Calculated properties

1. amorphous InGaZnO4 of low density (5.53 g/cm³), O atom (bonded to 3 In and 1 Ga; 3.80 Å from the defect) at interstitial H (charge +1; as a hydroxyl; nearest metals Zn at 2.4 Å, Ga at 2.5 Å, Ga at 2.5 Å, In at 2.6 Å and In at 3.0 Å): r²SCAN (remark: such values missed their lab check; a learned potential made the glass) electric quadrupole coupling constant C_Q of the O-17 nucleus 2.75 MHz, asymmetry η<sub>Q</sub> of the quadrupole coupling tensor 0.77